Formula	Symmetry	Case	measured	Theory	Result
CMn₂PY	Cmcm	-	-	DFT (r2SCAN)	theoretical density 5.74 g/cm3; energy above the convex hull of competing phases 67 meV/atom; cohesive energy E_c 5.04 eV atom⁻¹; density of states at the Fermi level 0.20 per eV per atom
Al₂CeTc	Cmcm	-	-	DFT-PBE	theoretical density 6.28 g/cm3; energy above the convex hull of competing phases -56 meV/atom; cohesive energy E_c 5.01 eV atom⁻¹; density of states at the Fermi level 0.52 per eV per atom
AsFe₆Ga₃	P-6m2	-	-	DFT (r2SCAN)	theoretical density 7.27 g/cm3; energy above the convex hull of competing phases 174 meV/atom; cohesive energy E_c 3.96 eV atom⁻¹; density of states at the Fermi level 0.52 per eV per atom
Ac₂CoO₆Ti	Fm-3m	-	-	r2SCAN+U	theoretical density 8.58 g/cm3; energy above the convex hull of competing phases -37 meV/atom
Fe₂O₃	C2/m	-	Fe2O3 (hematite, R-3c): density 5200 kg/m³ (293 K)	PBE+U	theoretical density 4.64 g/cm3
MnNiSn	F-43m	-	-	DFT (r2SCAN)	theoretical density 7.52 g/cm3; energy above the convex hull of competing phases -5 meV/atom; cohesive energy E_c 3.91 eV atom⁻¹; density of states at the Fermi level 0.60 per eV per atom
Cd₄MgSe₄Te	I-4	-	-	DFT (r2SCAN)	theoretical density 5.18 g/cm3; energy above the convex hull of competing phases 10 meV/atom
NaSiBO4	I-4	-	-	DFT-PBE	theoretical density 2.70 g/cm3; energy above the convex hull of competing phases -4 meV/atom; cohesive energy E_c 5.98 eV atom⁻¹
PaSb₅Th₃	P6₃/mcm	-	-	r2SCAN+rVV10	theoretical density 10.12 g/cm3; energy above the convex hull of competing phases 73 meV/atom; cohesive energy E_c 5.36 eV atom⁻¹; density of states at the Fermi level 0.68 per eV per atom
FrSbSr	P6₃/mmc	-	-	r2SCAN+rVV10	theoretical density 6.01 g/cm3; energy above the convex hull of competing phases 124 meV/atom
AsBaCdF	P4/nmm	-	-	DFT (r2SCAN)	theoretical density 6.08 g/cm3; energy above the convex hull of competing phases -20 meV/atom; cohesive energy E_c 3.81 eV atom⁻¹
BaKLi₄Sb₃	P4/mmm	-	-	r2SCAN+rVV10	theoretical density 4.16 g/cm3; energy above the convex hull of competing phases 58 meV/atom; cohesive energy E_c 2.79 eV atom⁻¹
Cr₂MnO₈	P-3	-	-	r2SCAN+rVV10	theoretical density 3.37 g/cm3; cohesive energy E_c 4.83 eV atom⁻¹
ReB2-type B₂Mn	P6₃/mmc	non-spin-polarized	B2Mn (P6/mmm): density 5.3 g/cm³	DFT-PBE	theoretical density 5.49 g/cm3; cohesive energy E_c 5.83 eV atom⁻¹; density of states at the Fermi level 0.32 per eV per atom
Al₄C₄Hf	P-3m1	-	-	DFT (r2SCAN)	theoretical density 5.28 g/cm3; energy above the convex hull of competing phases 15 meV/atom; cohesive energy E_c 6.09 eV atom⁻¹
AlNi₂Zn	P4/mmm	-	-	DFT (r2SCAN)	theoretical density 7.47 g/cm3; energy above the convex hull of competing phases -1 meV/atom; cohesive energy E_c 4.06 eV atom⁻¹; density of states at the Fermi level 0.48 per eV per atom